Simulation summary

| Compound | Symmetry | Method | Formation energy [eV/atom] |
|---|---|---|---|
| Cs3NbSeTe3 | R3m | AM05 | -1.01 |
| NbTiSi | I4/mmm, tetragonal | DFT-r2SCAN | -0.66 |
| Zr<sub>2</sub>TiS<sub>5</sub>Se | Cm, monoclinic | r²SCAN+rVV10 | -1.72 |
| ordered PbHgSe<sub>0.5</sub>Te<sub>1.5</sub> | R-3m, rhombohedral | DFT-PBEsol | -0.19 |